First-principles data

Task: estimate the r²SCAN result for YRb5O4 (Pmmn).
Answer: magnetization M 0.0 μ_B/atom